First-principles data

Calculations on Ruddlesden-Popper Sr3Ti2O7 ((001) film at +3% biaxial strain, space group Cmc21, the ideal Ruddlesden-Popper cell's axes a ≤ b) with PBEsol on r2SCAN+rVV10 geometries (remark: not checked against measurements) yield a mean Z*aa(O) of -2.78 e, a site-averaged b-axis Born effective charge of oxygen of -2.78 e and an avg. O Born effective charge (BEC, cc component) of -2.82 e.

With r2SCAN+rVV10//rev-vdW-DF2, we obtain for Br(ads) on TiSi(210) (Si termination, cell axes b < c < a) (remark: the same calculation in rev-vdW-DF2 missed its lab check on binding energies) an adsorption free energy in the harmonic approximation at 200 °C and 10 Pa of -2.31 eV, an adsorption free energy in the harmonic approximation at 300 °C and 10 Pa of -2.11 eV and an adsorption free energy in the harmonic approximation at 400 °C and 10 Pa of -1.91 eV.

With HSE06, we obtain for a vacancy of O in monoclinic HfO2 [P21/c] (charge +1, spin 1/2, on the O site with 3 Hf at a mean 2.08 Å, about C1 symmetry, nucleus: Hf with 6 O at 2.03 to 2.17 Å, 4.1 Å from the atom with the most spin) (remark: hardly checked against measurements for such a metal; the orbital term is left out, and may be large; the isotropic part lacks core polarization) a ¹⁷⁷Hf A-tensor eigenvalue of smallest magnitude of 94.1 MHz, a principal component of A(¹⁷⁷Hf) with the second-largest magnitude of 97.8 MHz and a principal component of A(¹⁷⁷Hf) with the largest absolute value of 122 MHz.

Calculations on the CsCl-type RuAl (-1 1 11)/(-7 7 5) asymmetric tilt GB (θ = 55.9° about [110]) with r2SCAN + Landauer transport (remark: this method missed its lab check on pure metals' clean boundaries; a form of nearly equal energy has another resistance) yield a resistance–area product (RA) of 1.19 fΩ m², a R̄ (incident from (-1 1 11) grain) of 59.6 %, a R̄ (incident from (-7 7 5) grain) of 62.8 % and an area-normalised Landauer conductance, G/A of 0.5159 ×10¹⁵ S/m².

Calculations on O-site vacancy in an amorphous InGaZnO4 model cooled at 270 K/ps (mean over O sites bonded to 1 Ga + 2 Zn) with r2SCAN (remark: a learned potential made the glass; not checked against measurements) yield a relative site energy versus the average O site (q = +2) of 0.01 eV.

With rev-vdW-DF2//r2SCAN+rVV10, we obtain for the reaction O-[C5H13O2Si]* + MoO2Cl2 → O-MoOCl2(O[C5H13O2Si])* at a full inhibitor layer of trimethoxy(propyl)silane (bound by Si(nPr)(OMe)3 + H* → SiC5H13O2* + CH4O; 2.0 per nm²) on amorphous TiO2 with 4.1 OH per nm² (1.46 nm² cell) (remark: not checked against measurements; an unconfirmed saddle; one patch of a glass that a learned potential made) a transition-state energy relative to the separated reactants of 0.69 eV and an activation barrier from the adsorbed state of 1.85 eV.

Calculations on the point defect V_O in hexagonal germanium(IV) oxide (charge +1, spin 1/2, about C1 symmetry, nucleus: Ge with 4 O at 1.70 to 1.92 Å, part of the defect, 4.39 Å from the atom with the most spin) with PBEsol on HSE06 geometries (remark: this charge is never the stable one; the isotropic part lacks core polarization) yield an a_iso(⁷³Ge) of -0.68 MHz and a ⁷³Ge axial hyperfine parameter b (defined by A∥ = a + 2b) of -0.04 MHz.

Calculations on cleavage on the (310) plane of Al [Fm-3m] (with a stepped cut in a cell of 6.31 × 7.98 Å) with RPBE on rescaled r2SCAN geometries (remark: not checked against measurements) yield a work of cleavage into two relaxed surfaces with the energetically most favourable structure found at the r2SCAN level of 1.858 J/m2.

With r2SCAN+rVV10, we obtain for polar orthorhombic (Pca21) ZrO2 with Y on 12.5% of the cation sites and compensating vacancies on 3.12% of the O sites, with the dopants filling adjacent cation planes in turn, normal to the polar phase's b axis (stress-free, Zr28Y4O62 cell) (remark: the polar phase is strongly distorted) an average effective coordination number of Y of 6.9, a mean bond length around Y of 2.288 angstrom, an average effective coordination number of Zr of 6.5, a mean bond length around Zr of 2.141 angstrom, an average effective coordination number of O of 3.4 and a mean bond length around O of 2.154 angstrom.

With B2GP-PLYP-D3(BJ)//ωB97X-D3(BJ), we obtain for the gas-phase dissociative ionization e⁻ + SiCl(NMe2)2 → SiCl(NMe2) + NMe2⁺ + 2 e⁻ (remark: not checked against measurements; a ground state's spin is unsure; the ion is taken intact, though it has a lower isomer) a minimum energy thermochemically required for the reaction at 0 K of 10.77 eV.

Calculations on the splitting of surface-bound HF into adsorbed fluorine and hydrogen atoms on Al-terminated Al3Ti(110) with r2SCAN+rVV10//rev-vdW-DF2 (remark: the same calculation in rev-vdW-DF2 missed its lab check) yield an Ea from the adsorbed reactant of 0.13 eV and an Ea,app (from the gas-phase reactant) of -0.14 eV.

With transition-state theory on HSE06-D3(BJ)//r2SCAN+rVV10, we obtain for the reaction O-H* + SiH3Me → O-SiH2Me* + H2 (SiH3Me = methylsilane) on amorphous SiO2 with 4.1 OH/nm² (1.45 nm² cell, gas at 10 Pa) (remark: r2SCAN+rVV10 missed its lab check on sticking probabilities; one patch of a glass that a learned potential made; the slab has a lower form) an Arrhenius parameter Ea for the rate constant from the adsorbed state at 250 °C of 1.48 eV, a log10(k/s⁻¹) from the adsorbed state at 250 °C of -3.4, a log10 of the rate constant of the reverse reaction in s⁻¹ at 250 °C of -11.7 and a decadic logarithm of the reaction probability per incident molecule at 250 °C of -13.7.